* ordered Sn0.75Ge0.25 in I-42d, tetragonal, temperature: 300, bands: hse06: derived from Boltzmann transport at a constant relaxation time (r2SCAN's bands fitted to HSE06's, with spin-orbit coupling), and from Boltzmann transport with scattering in proportion to the density of states (r2SCAN's bands fitted to HSE06's, with spin-orbit coupling) undoped Seebeck coefficient at room temperature on which both scattering models agree -80 μV/K
* TlSbO2 in I-4, tetragonal: DFT (r2SCAN) net spin moment 0.00 μB/atom
* HgBeSe2 in I-42d, tetragonal, (102) facet: r2SCAN+rVV10 ionisation energy 5.94 eV
* c-boron nitride: DFT (r2SCAN) calculated density 3.50 g/cm³, E_compound − E_competing phases 73 meV/atom, cohesive energy 6.77 eV per atom; vs experiment: density = 3.43 g/cm³ (c-BN, diamond-like), cohesive energy = 6.7 eV per atom (zincblende)
* Hf2ZrO in Cc, monoclinic: the Boltzmann equation for a metal (on r2SCAN's electron-phonon coupling, with PBEsol's spin-orbit correction) r2SCAN electron mean free path at room temperature, including any spin-orbit correction 6.9 nm, resistivity due to electron-phonon scattering at room temperature 58.43 μΩ-cm, r2SCAN resistivity of a square wire of width 8 nm at room temperature, including any spin-orbit correction 55.2 μΩ-cm, Drude momentum relaxation time of electrons at room temperature in r2SCAN, with any spin-orbit coupling correction included 20.3 fs, resistivity along the most resistive direction divided by that along the least resistive (r²SCAN, any spin-orbit correction included) 2.48, r2SCAN electron-phonon resistivity at room temperature in the lowest-resistivity direction, including any SOC correction 35.52 μΩ-cm
* WMoIrB2 in Imm2, orthorhombic: r2SCAN+rVV10 B0 348 GPa
* BiCuSe2 in Pnma, orthorhombic: DFT (r2SCAN) calculated direct band gap 0.70 eV
* Rb2W3O9(SeO3) in P63: DFT (r2SCAN) B0 54 GPa
* Re4Os4Ge13 in C2/c, monoclinic, (11-2) facet: DFT (r2SCAN) E_surf 1.70 J/m^2
* Li2TiO2 in P21/m, monoclinic: DFT (r2SCAN) formation energy from the elements -2.18 eV per atom
* Li2Ti4O9 in P-3c1, trigonal: Meep, on r2SCAN with the gap of HSE06 efficiency η of a metalens zone (λ = 365 nm) 83 %
* K2AgAuTe2 in C2/m, monoclinic: DFT (r2SCAN) B0 15 GPa
* Ho2Fe3Si5 in P4/mnc, tetragonal: DFT (r2SCAN) calculated density 7.34 g/cm³, E_compound − E_competing phases -11 meV/atom, electronic DOS g(EF) 0.30 per eV per atom
* Hf3C2N in Immm, orthorhombic, spin-orbit: if heavy: the Boltzmann equation for a metal (on r2SCAN's electron-phonon coupling, with PBEsol's spin-orbit correction) resistivity due to electron-phonon scattering at room temperature 11.54 μΩ-cm, r2SCAN electron-phonon resistivity at room temperature in the lowest-resistivity direction, including any SOC correction 10.65 μΩ-cm, resistivity along the most resistive direction divided by that along the least resistive (r²SCAN, any spin-orbit correction included) 1.17, r2SCAN electron mean free path at room temperature, including any spin-orbit correction 12.4 nm, Drude momentum relaxation time of electrons at room temperature in r2SCAN, with any spin-orbit coupling correction included 12.6 fs, r2SCAN resistivity of a square wire of width 8 nm at room temperature, including any spin-orbit correction 18.6 μΩ-cm
* CsPdTe in Pnma, orthorhombic: DFT (PBEsol) V/N 35.1 Å3/atom
* Y3RuO6 in R-3, rhombohedral: Boltzmann equation in r2SCAN (remark: without scattering by spins) r2SCAN anisotropy ratio (max/min) of the lattice thermal conductivity κL at room temperature 1.3, r2SCAN phonon thermal conductivity κph in the direction of poorest heat conduction at room temperature 6.23 W/(m·K), lattice thermal conductivity (κxx + κyy + κzz)/3 at room temperature (r2SCAN, BTE) 7.64 W/(m·K)